Computed values

Task: estimate the GFN1-xTB (tight binding) result for 6H-SiC (initial space group P63mc).
Answer: energy per atom referenced to the R3m structure -658.3 meV atom⁻¹

Q: What does PBE+D3(BJ) give for ZnS (space group P63/mmc, hexagonal) (remark: doubtful: it includes the strain energy of another functional's geometry)?
A: The energy per atom referenced to the R3m structure is 274.4 meV atom⁻¹.

Q: What does PBE give for orthorhombic BaTiO3 (remark: doubtful: it includes the strain energy of another functional's geometry)?
A: The energy per atom referenced to the R3m structure is 0.55 meV atom⁻¹.

Task: estimate the PBE result for KNbO3 (space group Amm2, orthorhombic) (relaxed from Pm).
Answer: energy per atom referenced to the R3m structure 0.07 meV atom⁻¹

Q: What does LDA give for ordered Cd0.5Zn0.5S (space group P3m1, trigonal) (remark: doubtful: it includes the strain energy of another functional's geometry)?
A: The energy per atom referenced to the R3m structure is 1.47 meV atom⁻¹.

Task: estimate the PET-OMat-S (machine-learned potential) result for ordered CdSe0.5Te0.5 (space group P-4m2, tetragonal).
Answer: energy per atom referenced to the R3m structure -4.28 meV atom⁻¹

Task: estimate the LDA result for 1T-WS2 (space group P-3m1, trigonal) (remark: doubtful: it includes the strain energy of another functional's geometry).
Answer: energy per atom referenced to the R3m structure 298.6 meV atom⁻¹

Q: What does SevenNet-l3i5+D3(BJ) (machine-learned potential) give for 4H-CdI2?
A: The energy per atom referenced to the R3m structure is 0.30 meV atom⁻¹.

Q: What does LDA give for SnC (space group P63mc, hexagonal) (relaxed from P63mc polymorph 1) (remark: doubtful: it includes the strain energy of another functional's geometry)?
A: The energy per atom referenced to the R3m structure is -1.64 meV atom⁻¹.

Task: estimate the PBEsol result for SrTiO3 (space group Amm2, orthorhombic).
Answer: energy per atom referenced to the R3m structure 0.02 meV atom⁻¹

Task: estimate the PBEsol result for BiSb (space group F-43m) (remark: doubtful: it includes the strain energy of another functional's geometry).
Answer: energy per atom referenced to the R3m structure 326.2 meV atom⁻¹

Task: estimate the PBE result for ordered Mg0.5Zn0.5O (space group P3m1, trigonal).
Answer: energy per atom referenced to the R3m structure -14.70 meV atom⁻¹

Task: estimate the PBEsol result for ordered Si0.5Sn0.5 (space group P63mc, hexagonal) (relaxed from P63mc polymorph 1).
Answer: energy per atom referenced to the R3m structure 2.11 meV atom⁻¹

Task: estimate the LDA result for CuI (space group P3m1, trigonal).
Answer: energy per atom referenced to the R3m structure -44.01 meV atom⁻¹

Q: What does SCAN give for wurtzite Si0.5Ge0.5 (remark: doubtful: it includes the strain energy of another functional's geometry)?
A: The energy per atom referenced to the R3m structure is 17.01 meV atom⁻¹.

Task: estimate the r2SCAN result for LiAgO (space group I4/mmm, tetragonal) (initial space group I-4m2).
Answer: energy per atom referenced to the R3m structure -232.0 meV atom⁻¹

Q: What does LDA give for CuAu-ordered GaAlN2 (space group P-4m2)?
A: The energy per atom referenced to the R3m structure is -5.90 meV atom⁻¹.